Calculated properties

YGa₃Te₆(213̄0) (space group P3̄1c, #163); r²SCAN+rVV10; surface energy σ: 0.39 J/m²
(NH4)2Cd(NH3)2(C2O4)Cl2 (space group P-1); r²SCAN+rVV10; bulk modulus B_0: 26 GPa